Sr3PbO5 (P-43m, no. 215) | DFT-r2SCAN | hole mass (harmonic mean over directions): 1.568 m_e
Sc4S5Se (C2/m) | DFT-PBEsol (remark: without LO-TO splitting) | highest zone-center phonon frequency: 348 cm-1
Ni2SiO4 (Fd-3m), Cd substituting for Ni, 1 in 8 | AM05+U | net spin moment of the cell: 14 μB | largest spin moment on one atom: 1.774 μB
FeC6N6H8O2 (C2/m), S substituting for N (next to 2 C), 1 in 12 | rVV10 (remark: doubtful: the cell isn't fully relaxed) | net spin moment of the cell: 9 μB | largest spin moment on one atom: 3.566 μB
In8P3As4Sb (R3m, no. 160) | r2SCAN+rVV10 | theoretical gap between filled and empty levels: 0.000 eV
Ti2Pt3Zn2 (R-3m, no. 166), (10-11) face, 11.2-Å-thick slab | OFR2 | density of states within about 0.2 eV of the Fermi level: 0.564 states/eV per atom
Ta5GaSi2 (I4/mcm, no. 140), neutral Ga vacancy, supercell of 32 atoms | DFT-HSE06 | density of states within about 0.4 eV of the Fermi level: 0.310 states/eV per atom
BaPdO3 (P63mc, no. 186) | DFT-r2SCAN | formation energy: -1.65 eV/atom